Computed values

According to PBEsol on r²SCAN geometries, K migration by the vacancy mechanism in Ti2AlN (space group P63/mmc) (on Al's site, paired with a vacancy of Al) (remark: the same calculation in r2SCAN missed its lab check) has an activation energy of diffusion at a fixed vacancy concentration of 0.38 eV.
At the harmonic transition-state theory on RPBE//rev-vdW-DF2 level, the reaction SiCl4* → SiCl3* + Cl* on Co/Si-terminated CoSi(100) precovered with 2.6 acac per nm² (1.56 nm² cell, acac: acetylacetonate) (remark: may be too fast, as any rise to the separated fragments isn't counted; the reactant is unbound in this method, so this means little) shows a lg(k$_{fwd}$/s⁻¹) at 200 °C of -8.8, a lg(k$_{fwd}$/s⁻¹) at 300 °C of -5.0 and a lg(k$_{fwd}$/s⁻¹) at 400 °C of -2.3.
At the HSE level, a calcium substitutional on hafnium in ordered Hf$_{0.5}$Zr$_{0.5}$O$_{2}$ (space group P$\bar{1}$, triclinic) (atomically ordered alloy) (remark: this charge state isn't settled) shows a d$_{NN}$(Ca–O) at q = +2 of 2.17 Å, a Ca dopant offset from the lattice site at q = +2 of 0.14 Å, a d$_{NN}$(Ca–O) at q = +1 of 2.21 Å, a Ca dopant offset from the lattice site at q = +1 of 0.28 Å, a d$_{NN}$(Ca–O) at q = 0 of 2.21 Å and a Ca dopant offset from the lattice site at q = 0 of 0.16 Å.
At the HSE06 on r²SCAN geometries level, interstitial Mg in borosilicate glass at 4 B : 15 Si (charge +2, Fermi level at the gap centre, ⟨lowest-energy site⟩ averaged over the simulation cells) (remark: not checked against measurements; the glass is a bond-switching model) shows a solution energy (atomic Mg reference) of -1.75 eV.
According to rev-vdW-DF2, Mo(PhEt)2 adsorbed on Mo(321) precovered with 0.6 PhEt per nm² (1.67 nm² cell, PhEt: ethylbenzene) (remark: an adsorbate's ring lies on the surface, and has nearly left its metal) has a shortest Mo(adsorbate)–Mo(surface) bond length of 2.61 Å, a shortest interfacial C–Mo bond, adsorbate C to surface Mo of 2.19 Å, a shortest interfacial H–Mo bond, adsorbate H to surface Mo of 2.13 Å, a maximum C-C bond length within the adsorbate of 1.54 Å and a longest Mo–C bond in the adsorbed species of 2.69 Å.
According to PBEsol on HSE06 geometries, Sc on Si's site next to interstitial O in 4H-SiC (space group P63mc) (4H polytype, charge 0, spin 1/2, on the quasi-cubic site of Si, about Cs symmetry, nucleus: Si with 4 C at 1.84 to 1.93 Å, 4.8 Å from the atom with the most spin) (remark: the isotropic part lacks core polarization) has a ²⁹Si a$_{iso}$ of -8.77 MHz and an axial spin-dipolar term b of the ²⁹Si A-tensor (A∥ = a$_{iso}$ + 2b) of -2.06 MHz.
At the DD-PBE0 on r²SCAN geometries level, amorphous La$_{2}$O$_{3}$ with one added Rh atom (q = 0, ensemble mean over amorphous models, lowest-energy site in each) (remark: not checked against measurements; a learned potential made the glass; the glass settled further in some cells; an electronic state is unsure) shows a solution energy (atomic Rh reference) of -2.92 eV.
At the r²SCAN+rVV10 level, Mn_2/InP(110) (clean surface) (lowest-lying isomer found, unreacted with the support) (remark: this method missed its lab check; an atom lies within the surface; a much lower form may have been missed; rests on an intact structure that is metastable against reacting with the surface; the heaped form may be barely stable, or a saddle) shows an E$_{b}$ = (E$_{slab}$ + n E$_{atom}$ − E$_{cluster}$/slab)/n of 2.60 eV.
According to HISS, an O vacancy near the interface of a SiO$_{2}$ layer on the polar faces of Al$_{0.25}$Ga$_{0.75}$N (3.0 Å into the amorphous SiO2 from interface 1, the metal face, (0001), of Al0.25Ga0.75N against SiO2, total charge 0, reaction: Si-Si + H2O → Si-OH + H-Si) (remark: one path at one site in one model; may include a change elsewhere in the stack; not checked against measurements) has an E$_{FS}$ − E(site⁰) − E(H$_{2}$O, gas) of -0.72 eV.
According to HSE06-D3(BJ)//r²SCAN+rVV10, the etch step (*O)2SiF2 + HF(g) + MeOH(g) → (*O)SiF3 + *OH + CH3OH(g) (HF breaking the Si-O back bond, with MeOH as the proton's relay) on α-quartz SiO2(0001) with 9.7 geminal silanols per nm² (1.44 nm² cell) (remark: r2SCAN+rVV10 missed its lab check on barriers; a higher saddle may lie on the way; a lower path may exist) has an E(TS) − E(adsorbed reactants) of 1.74 eV, an E(TS) − E(separated reactants) of 0.33 eV, an E(TS) − E(adsorbed products) of 0.70 eV and an effective barrier (largest energy rise from an earlier to a later state along the pathway, including desorption) of 1.74 eV.
At the rev-vdW-DF2 level, NH$_{3}$ adsorbed on the (211) face of iridium already covered with 1.6 cyclopentadienyl ligands per square nanometer (supercell area of 1.82 nm²) (remark: this method missed its lab check on clean surfaces; the clean surface's cell may differ in width) shows an adsorption energy difference from the bare surface (positive if weaker) of 0.27 eV.
At the HSE level, a hydrogen–nitrogen defect pair (H$_{i}$–N$_{O}$) in θ-Al$_{2}$O$_{3}$ (ground-state configuration in each charge state) (remark: the pair may not be bound; not checked against measurements) shows a V$_{rel}$ (q = -2, E$_{F}$ = VBM) of 9.9 Å^3, a relaxation volume at charge -2, Fermi level at the bottom of the conduction band of -4.6 Å^3, a slope of defect formation energy vs. (001) biaxial tensile strain, charge state -2, Fermi level at VBM of -156 meV/% and a slope of defect formation energy vs. tensile strain, uniaxial stress along [100], charge -2, Fermi level at the valence band edge of -62 meV/%.
At the rev-vdW-DF2 level, TiCpCl3 adsorbed on Al-terminated Al3Ti(110) precovered with 17.1 H per nm² (supercell area of 1.4 nm²) (remark: the layer rearranges into a higher form than its reference, and a lower one may exist; the search may have missed a lower arrangement of the layer) shows a net adsorbate charge (Bader partitioning of the electron density) of -1.10 e, a work function change upon adsorption, ΔΦ of -0.23 eV and a largest harmonic frequency of the adsorbed species of 3164 cm-1.
At the ωB97X-D3(BJ) level, gaseous YPhCl2⁻ (doublet, rearranged, anion of: dichloro(phenyl)yttrium) shows a net atomic charge of yttrium in the Hirshfeld scheme of 0.24 e, a Hirshfeld atomic charge of each Cl of -0.39 e, a Hirshfeld ρ$_{s}$(Y) of 0.92 and a Hirshfeld ρ$_{s}$ per Cl atom of 0.02.
According to rev-vdW-DF2, the step MoI$_{4}$* + H* -> MoI$_{3}$* + HI* on Si-terminated tetragonal MoSi$_{2}$(112) at 7.3 H per nm² precoverage (supercell area of 1.24 nm²) (remark: this method missed its lab check on clean surfaces' barriers; the surface itself rearranges; the layer rearranges into a higher form than its reference, and a lower one may exist; it may split as it lands; only an estimate, as no saddle converged) has a barrier height from the separately adsorbed reactants of 2.08 eV.
According to HSE, substitutional silicon (Si_Al) near the interface in an amorphous Al$_{2}$O$_{3}$-on-SiO$_{2}$ stack, both layers amorphous (at a depth of 0.1 Å in amorphous Al$_{2}$O$_{3}$ from interface 2, 4-fold coordinated by O) (remark: one site in one model; a metastable level; includes a wider rearrangement of the stack; not converged with the cell's size; this method missed its lab check; includes rebonding) has an E − E$_{V}$ of amorphous Al$_{2}$O$_{3}$ for the vertical 0 → -1 transition of 5.91 eV, a Franck-Condon shift in the final state of the 0 → -1 charge transition of 2.61 eV, an E − E$_{V}$ of amorphous Al$_{2}$O$_{3}$ for the vertical -1 → 0 transition of 0.76 eV, a Franck-Condon shift in the final state of the -1 → 0 charge transition of 2.55 eV and a total mass-weighted displacement, 0/-1 of 16.2 amu^½ Å.
At the r²SCAN level, an O atom (neighbours Zn at 1.99 Å (which has 4 O), Zn at 2.04 Å (4 O), Zn at 2.06 Å (4 O), In at 2.21 Å (5 O); 3.72 Å from the defect) at interstitial H (charge -1; as H on metal; nearest metals Zn at 1.7 Å, Zn at 1.7 Å, Zn at 2.5 Å, Zn at 2.7 Å and In at 3.0 Å) in amorphous In-Ga-Zn oxide (In:Ga:Zn = 2:1:3) (remark: such values missed their lab check; a learned potential made the glass; usually not the lowest form at this charge; includes a lasting rearrangement of the glass) shows a ¹⁷O quadrupole coupling constant (C_Q) of -0.91 MHz and an asymmetry parameter of the nuclear quadrupole interaction of 0.56.
At the r²SCAN molecular dynamics level, the recoil ejection of HfF from the surface of amorphous HfO$_{2}$ surface with 6.7 nm⁻² OH, modified by OH→F replacement at 1.7 nm⁻² (single trajectory, 17.91 eV kick to the whole HfF group along the outward normal (5 Hf-O surface bonds, Hf 3.22 Å below the topmost atom), 1.19 nm² cell at 0 K, fragment taken as the kicked atoms with the ligands they carried, less any lost on the way) (remark: may be off, as the trajectory didn't conserve energy well; a learned potential made the glass) shows a rise of the departing fragment at 133.3 fs of 3.52 Å, a rise of the departing fragment at 164.43 fs of 4.01 Å, a rise of the departing fragment at 198.84 fs of 4.50 Å, a rise of the departing fragment at 236.04 fs of 5.00 Å, a rise of the departing fragment at 272.04 fs of 5.52 Å and a rise of the departing fragment at 305.04 fs of 6.01 Å.
At the LDA + Landauer transport level, the Co-decorated Σ3(112)/[1$\bar{1}$0] STGB in fcc-Rh (dopant on Rh site, 1.41 dopant atoms/nm²) (remark: the same calculation in r2SCAN missed its lab check on pure metals' clean boundaries; what a magnetic solute adds depends strongly on the functional; may not be converged) shows a specific resistance, ↑ spin channel only of 0.783 fΩ m² and a spin-down resistance-area product of 0.808 fΩ m².
According to DD-PBE0 on HSE06 geometries, an oxygen–germanium defect pair (O$_{i}$–Ge$_{Zr}$) in monoclinic ZrO$_{2}$ (space group P2$_{1}$/c, monoclinic) (charge +1, spin 1/2, about C1 symmetry, nucleus: Ge with 6 O at 1.84 to 1.97 Å, part of the defect, 2.69 Å from the atom with the most spin) has a nuclear quadrupole coupling constant C$_{Q}$ of ⁷³Ge of -14.4 MHz and a net spin within the atom's Voronoi cell of -0.004 electrons.
At the r²SCAN level, polar orthorhombic (Pca21) HfO2 with Ba on 6.25% of the cation sites and W on 6.25% of the cation sites (stress-free, one quasi-random Hf28Ba2W2O64 cell, uniform polarization reversal with the polar and spacer layers swapping roles) (remark: the same calculation in r2SCAN+rVV10 missed its lab check; another path to the same state is lower; real films switch at far lower fields) shows an intrinsic coercive field from max. dE/dP along the path, forward switching of 5.7 MV/cm and an intrinsic switching field from the maximum slope of the energy path, backward of 7.6 MV/cm.
At the r²SCAN+rVV10 level, a cluster of 4 Ru atoms on Si(111) with each top Si atom bonded to one CH$_{3}$ (remark: this method missed its lab check; reactions weren't searched for, so a lower one may exist) shows an energy of the configuration with broken surface bonds relative to the lowest-energy intact one of 0.44 eV.
According to BEEF-vdW on rescaled rev-vdW-DF2 geometries, one S atom replacing one Al atom 5.7 Å under the Al-terminated (100) face of NiAl (remark: the same calculation in rev-vdW-DF2 missed its lab check on pure metals; the clean slab may be magnetic) has an E$_{sub}$ (S from H$_{2}$S(g) − H$_{2}$(g), Al to Al(s)) of 2.68 eV.
According to HSE, a Ge dangling bond (Ge_3≡Ge•) with added Cl near the Al$_{2}$O$_{3}$/Ge(001) interface (0.3 Å below the upper Al$_{2}$O$_{3}$/Ge(001) interface (interface 1), in the Ge) (remark: one site in one model; includes a wider rearrangement of the stack; the site was built around H, so may be tight; a lower structure may be missing; the passivant also bonds to other atoms; not checked against measurements) has a dissociation energy to release a free Cl atom with the Fermi level at the VBM of Ge (positive if bound) of 0.84 eV, a dissociation energy to release a free Cl atom with the Fermi level at midgap of Ge (positive if bound) of 1.17 eV and a dissociation energy to release a free Cl atom with the Fermi level at the CBM of Ge (positive if bound) of 1.50 eV.
According to r²SCAN+rVV10, the removal of one surface atom as TiI3(g) on initially clean TiN(100) after adsorption of 11.2 I atoms per nm² (0.71 nm² supercell) (remark: not checked against measurements; a rebuilt layer, which a real surface needn't reach; an upper bound) has an E$_{removal}$ (easiest site found, any ligands from the surface) of 1.97 eV.
At the HSE level, a cadmium substitutional on aluminum in wurtzite AlN (space group P6$_{3}$mc, hexagonal) (charge +1, spin 1, about C1 symmetry, nucleus: Al with 4 N at 1.87 to 1.89 Å, 1.89 Å from the atom with the most spin, the higher in isotropic coupling's size of 2 such) (remark: the isotropic part lacks core polarization) shows a ²⁷Al principal hyperfine constant A$_{ii}$ (smallest in magnitude) of -13.2 MHz, an aluminum-27 A-tensor principal value ranked second by magnitude of -15.1 MHz and a largest-magnitude principal value of the ²⁷Al hyperfine tensor of -15.4 MHz.
According to r²SCAN, Be on Ga's site next to P on N's site in wurtzite GaN (space group P63mc) (charge +1, C1 symmetry, local vibrational mode: the highest of 8) has a mode kinetic energy fraction on the defect Be of 0.58, a proportion of the vibrational mode's kinetic energy carried by an N neighbour 1.68 Å away from the Be of the defect (greater share of 2 such neighbours) of 0.18, a proportion of the vibrational mode's kinetic energy carried by an N neighbour 1.68 Å away from the Be of the defect (lesser share of 2 such neighbours) of 0.15 and a tilt of the defect Be atom's oscillation direction away from the c-axis of 37 degrees.
According to r²SCAN with HSE06 band edges, vanadium (V, which isn't a vacancy) on Y's site in rhombohedral YOF (space group R-3m) (in the growth that favours it most, with chemical potentials relative to the elements of -0.57 eV for V and -3.81 eV for Y) (remark: the defect may not keep this charge in a larger cell; an unsure finite-size correction; not checked against measurements) has a formation energy at the VBM for charge state -4 of 25.12 eV.
According to PBEsol ΔSCF on r²SCAN+rVV10 geometries, an Al atom (in C3H7AlO; bonded to O, and to 3 O of the surface) of the adsorbed product of the step O-H* + O-AlMe(OiPr)* → (O)2Al(OiPr)* + CH4 (earlier: AlMe2(OiPr) monomer binds at O-H and loses Me as CH4) on a-Ta$_{2}$O$_{5}$ (4.7 OH/nm²) (coverage = 0.79/nm2) (remark: its lab check passed, but had no case like this; one small patch, and a learned potential made the glass; the surface is metastable, as it has a lower form; its calibration, in a metal, may not carry over; the product may have lower forms) has an Al 2p3/2 binding energy (referenced to the vacuum level of the adsorbate-free surface, calibrated to one measured line) of 79.15 eV.
According to optB88-vdW//rev-vdW-DF2, SiH$_{4}$* → SiH$_{3}$* + H* on Ni/Si-terminated NiSi(111) with 2.6 preadsorbed PF$_{3}$ per nm² (supercell area of 1.16 nm²) (remark: the same calculation in rev-vdW-DF2 missed its lab check on clean surfaces' barriers) has a transition-state energy relative to the adsorbed reactant of 0.32 eV, a transition-state energy relative to the separately adsorbed products of 1.63 eV and a transition-state energy referenced to the vapour-phase reactant of -0.06 eV.
At the LC-ωPBE-D3(BJ)/SMD//B3LYP-D4 level, the aqueous cleavage of the Ti-N bond of TiF3-NH2 (a cluster model of the oxidised surface of a nitride of Ti) by HF (3 further explicit waters, etchant at 1 mol/L, a path on which the metal first binds the new group) (remark: this method missed its lab check; includes the metal's uptake of water; the metal may hold too few waters) shows a complexation free energy at 25 °C (reactant complex minus separated reactants) of -92.8 kJ/mol, a Gibbs free energy of the first transition state (Ti-F bond formation and H transfer) relative to the separated reactants at 25 °C of -65.6 kJ/mol, a ΔG(INT) relative to isolated reactants (bond unbroken, new metal-bound group other than H₂O, T = 25 °C) of -130.9 kJ/mol, a relative free energy of TS2 at 25 °C (Ti-N cleavage, separated reactants taken as zero) of -67.5 kJ/mol and a Gibbs free energy of the product complex relative to the separated reactants at 25 °C of -134.3 kJ/mol.
At the HSE06 ΔSCF on r²SCAN geometries level, C on N's site next to Mg on B's site in BN (space group F-43m) (charge 0, atom: B with 1 C at 1.55 Å and 3 N at 1.56 to 1.60 Å, 1.5 Å from the defect) (remark: such values missed their lab check, which had only other elements) shows a B 1s core-electron binding energy shift (ΔCEBE) relative to the pristine lattice of -0.33 eV.